Calculated properties

- KGaGeS4 (I-4): r2SCAN+D3(BJ) formation energy per atom -0.94 eV atom⁻¹
- PtHf2S6 (#164): r2SCAN+D3(BJ) formation energy per atom -1.43 eV atom⁻¹
- AlSrB2O6 (#148): MACE-MPA-0 (machine-learned potential) formation energy per atom -2.75 eV atom⁻¹
- A15 W3Si: AM05 formation energy per atom -0.16 eV atom⁻¹
- Ti3AsN (P63/mmc): MS2 formation energy per atom -0.95 eV atom⁻¹
- Ga3Al5P8 (R3m): PET-OMAD-S (machine-learned potential) formation energy per atom -0.50 eV atom⁻¹
- Tl3BO3 (#176): r2SCAN+D3(BJ)-ATM (remark: doubtful: it includes the strain energy of another functional's geometry) formation energy per atom -1.46 eV atom⁻¹
- Nb3HfP2 (#107): r2SCAN formation energy per atom -0.87 eV atom⁻¹
- Cu4CaP2 (#166): optB88-vdW (remark: doubtful: it includes the strain energy of another functional's geometry) formation energy per atom -0.42 eV atom⁻¹
- Cu2Ag (P4/nmm): PBEsol formation energy per atom 0.18 eV atom⁻¹
- Pt5Mg (P4/mmm): PBEsol formation energy per atom -0.26 eV atom⁻¹
- TaTiBa2O6 (#225): rMS-RPBEl formation energy per atom -2.89 eV atom⁻¹